First-principles data

According to HSE06, a Si vacancy near the interface of SiO2 on Si(110) (1.0 Å into the Si from interface 1, at a site bonded to 1 O + 3 Si) (remark: one site in one model; one charge is only metastable; includes a wider rearrangement of the stack; this method missed its lab check) has a -1/-2 CTL with respect to the VBM of Si of 1.53 eV, an E_CBM(Si) − ε(-1/-2) of -0.41 eV, a -1/-2 CTL referenced to the VBM of amorphous SiO2 of 5.07 eV and a conduction band minimum of amorphous SiO2 minus the (-1/-2) charge transition level of 2.40 eV.